Task: estimate the r²SCAN result for a N–C defect pair (N_Ge–C_Ge) in diamond-cubic Ge in Fd3̄m, #227 (at the measured lattice, charge 0, C3v symmetry, local vibrational mode: the highest of 3, 2-fold degenerate) (remark: the cell may be too small).
Answer: harm. freq. 623 1/cm, harmonic vibrational frequency (64-site supercell, single k-point) 644 1/cm and harmonic wavenumber ν̃ with the defect's carbon-12 atom replaced by carbon-13 600 1/cm

Q: What does HSE06 ΔSCF give for a Si atom (bonded to 4 O at 1.58 to 1.70 Å; 4.7 Å from the defect's centre; 1.0 Å into the amorphous SiO2 from the interface) at an O vacancy with added 2 H (charge +4; 0.4 Å into the amorphous SiO2 from the interface) in a stack of (100)-oriented orthorhombic Hf₀.₅Zr₀.₅O₂ on amorphous SiO₂ (remark: atoms' shifts narrowly missed their lab check; one small model of the interface; the alloy is an ordered stand-in; the passivant doesn't stay bonded at the defect; the frozen core made Si's shifts 12% too large in test molecules)?
A: The change in the same atom's Si 2p binding energy on introducing the defect is 1.15 eV.